1. PbZnTe2 (space group P63mc), free-standing 2D crystal, 2 layers thick: PBE+D3(BJ) energy of cleavage 0.34 J m⁻²
2. ordered In0.5Al0.5P0.5Sb0.5(11-20) (space group R3m), film 10.7 angstroms in thickness: revTPSS valence band maximum below the vacuum level 5.05 eV
3. SnPb3S2Se2, free-standing 2D crystal: DFT-PBE lattice constant a 4.416 Å, cell length b 8.570 Å, nearest-neighbor distance averaged over all atoms 2.739 Å, thickness between the outermost atoms 2.841 Å, mean interatomic distance between sulfur and its 3 nearest neighbouring atoms 2.777 Å
4. ordered InSe0.5S0.5, free-standing 2D crystal: DFT-PBEsol lattice constant a 3.920 Å, cell length b 6.783 Å, thickness between the outermost atoms 5.424 Å
5. gamma-TiCu(110), film 4.4 angstroms in thickness: DFT-PBE calculated band gap 0.00 eV
6. CuScSe2 (space group I-42d), (110) surface, 8.0 Å film: DFT-PBE valence band maximum below the vacuum level 5.80 eV
7. Rh2CdSn(110) (space group Fm-3m), film 4.5 angstroms in thickness: DFT-PBEsol nearest-neighbor distance averaged over all atoms 2.711 Å, geometric slab thickness excluding atomic radii 2.834 Å, minimum atomic pair distance r_min 2.686 Å
8. Sr7Mg (space group P-6m2): DFT-PBE (remark: doubtful) N(E) within ~0.4 eV of E_F 1.256 states/eV per atom
9. PtNi3Al4 (space group Cmmm), (100) surface, 14.6 Å film: DFT-PBEsol nearest-neighbor distance averaged over all atoms 2.472 Å, geometric slab thickness excluding atomic radii 14.25 Å, minimum atomic pair distance r_min 2.413 Å
10. TaMoS4 (space group Pm), free-standing 2D crystal, 2 layers thick: optB88-vdW energy of cleavage 0.49 J m⁻²
11. Al2PbGeI2 (space group P3m1): PBE+D3(BJ) average volume per atom 27.8 A^3/atom
12. NiAs-type chromium monotelluride(10-10), film 10.5 angstroms in thickness: DFT-PBEsol N(E) within ~0.2 eV of E_F 0.589 states/eV per atom, spin polarization around the Fermi energy 34.67 %, highest spin magnetic moment among all atomic sites 3.527 μ_B
13. moncheite (platinum ditelluride), (10-10) face, film 3.5 angstroms in thickness: DFT-PBE nearest-neighbor distance averaged over all atoms 2.645 Å, geometric slab thickness excluding atomic radii 1.627 Å, minimum atomic pair distance r_min 2.645 Å
14. MnGe (manganese monogermanide) (space group P213), (001) face, film 9.4 angstroms in thickness: DFT-PBEsol vacuum work function 4.44 eV
15. ScTaC2 (space group P63/mmc), neutral point defect Sc_{Ta}, supercell of 32 atoms: RPBE N(E) within ~0.4 eV of E_F 0.213 states/eV per atom
16. RuPt4 (space group I4/mmm), neutral point defect Pt_{Ru}, supercell of 25 atoms: DFT-PBEsol N(E) within ~0.4 eV of E_F 1.358 states/eV per atom
17. scheelite-type PbWO4 (space group I41/a), (001) surface, 6.0 Å film: DFT-PBEsol surface formation energy 0.26 J m⁻²
18. ordered In0.8Ga0.2As0.4Sb0.6(010) (space group Cm), film 4.4 angstroms in thickness: DFT-r2SCAN EA 3.65 eV
19. SbPO4 (antimony(III) phosphate) (space group P21/m): DFT-PBEsol ΔH_f -1.91 eV/atom
20. Mg2SiO4 (space group Pbam), (010) surface, 4.4 Å film: DFT-PBEsol nearest-neighbor distance averaged over all atoms 1.822 Å, geometric slab thickness excluding atomic radii 3.037 Å, minimum atomic pair distance r_min 1.753 Å
21. Ni2In3(0001) (space group P-3m1), film 5.4 angstroms in thickness: DFT-PBE surface formation energy 0.92 J m⁻²
22. ordered W0.5Mo0.5Si2(100) (space group Cmmm), film 9.0 angstroms in thickness: DFT (LDA) nearest-neighbor distance averaged over all atoms 2.511 Å, geometric slab thickness excluding atomic radii 6.789 Å, minimum atomic pair distance r_min 2.483 Å
23. ordered PbS0.8Te0.2 (space group R-3m): PET-OMat-S (machine-learned potential) VRH shear modulus G 25.10 GPa, polycrystalline Young's modulus (Hill) 63.92 GPa, C11 79.19 GPa, C12 27.00 GPa, C13 36.35 GPa, C33 65.40 GPa
24. YPt2Si2(100) (space group P4/nmm), film 8.4 angstroms in thickness: DFT (LDA) (remark: doubtful) N(E) within ~0.2 eV of E_F 0.354 states/eV per atom